Computed values

At the DFT-r2SCAN level, SrTaIr2Al in I-4m2 (lattice fixed to that of SrHfIr2Al) shows an electron-phonon resistivity at 300 K of 48 micro-ohm cm.

According to rSCAN, La3YSc4S12 in Pm (remark: doubtful: it includes the strain energy of another functional's geometry) has a formation energy from the elements of -2.4 eV atom⁻¹.

At the DFT-PBEsol level, ordered Ba0.5Ca1.5La in P4/mmm shows a density of states N(E) averaged over approximately E_F ± 0.4 eV of 1.478 states/eV per atom and a largest normal-mode wavenumber at the simulation cell's Brillouin-zone center of 156.1 1/cm.

At the DFT-HSE06 level, Nb2CuAg3 in P-6m2 shows a volume per atom of 16 Å3/atom.

At the DFT-r2SCAN level, NaCaLaBr6 in P3 shows a formation energy from the elements of -2.3 eV atom⁻¹.

At the DFT-PBEsol level, ordered Cd0.5Hg0.5S0.5Te0.5 in Cm shows a formation energy from the elements of -0.3 eV atom⁻¹.

At the Stillinger-Weber (force field) level, ordered Cd0.2Hg0.4Zn0.4Se in Imm2 shows a Hill-averaged shear modulus G_H of 24.29 GPa, an isotropic Young's modulus in the Voigt–Reuss–Hill (VRH) scheme of 63.87 GPa, a ν (Hill average) of 0.315, a longitudinal wave velocity of the polycrystalline aggregate of 3.664 km/s, a polycrystalline transverse sound velocity of 1.905 km/s and a θ_D from elastic constants of 214.8 K.

At the DFT-r2SCAN level, L10 NiFe in P4/mmm (+1.5% [100] uniaxial strain) (remark: doubtful) shows a Fermi velocity averaged over the Fermi surface of 4.693 10⁵ m/s.